orthorhombic ordered Ga₀.₅Al₀.₅ (space group Aem2, No. 39), lead-on-gallium substitution, 1 out of 16
functional: DFT-PBE
average nearest-neighbor distance at the 7-coordinate dopant site: 3.232 Å
change in cell volume per atom: 0.564 %

Ga (space group Cmce), Al substituting for Ga, 1 in 32
functional: DFT-PBEsol
average nearest-neighbor distance at the 7-coordinate dopant site: 2.688 Å
change in cell volume per atom: 0.096 %